Calculated properties

At the DFT (r2SCAN) level, cubic C$_2$CuMn$_6$Zn in No. 225 shows a net moment of 2.00 μB per atom.
According to DFT (r2SCAN), La4Ga9Ge in Amm2 has a net moment of 0.00 μB per atom.
According to DFT (r2SCAN), Li6GeS in I41/amd has a net moment of 0.00 μB per atom.
According to r2SCAN+rVV10, tetragonal As$_4$CaMnNi$_4$ in No. 119 has a net moment of 0.00 μB per atom.
At the DFT (r2SCAN) level, Chevrel-phase Mo$_6$Se$_8$Zn shows a net moment of 0.00 μB per atom.
According to r2SCAN+U, rhombohedral Ac$_2$AlO$_6$Ti in No. 148 (remark: the magnetic order is undecided) has a net moment of 0.10 μB per atom.
According to DFT (r2SCAN), ZnSeO3 in Pnma has a net moment of 0.00 μB per atom.
According to r2SCAN+U, VReCl6 in P31m has a net moment of 0.00 μB per atom.